Calculated properties

| compound | method | remark | common logarithm of the desorption rate coefficient k_des in s⁻¹ at 200 °C | common logarithm of the desorption rate coefficient k_des in s⁻¹ at 300 °C | common logarithm of the desorption rate coefficient k_des in s⁻¹ at 400 °C |
|---|---|---|---|---|---|
| CH₃CH(CH₃)NC(CH₃)NC(CH₃)CH₃ adsorbed on the Al-terminated NiAl(100) surface | detailed balance with unit sticking on r2SCAN+rVV10//rev-vdW-DF2 | the same calculation in rev-vdW-DF2 missed its lab check on binding energies | -19.4 | -12.5 | -7.7 |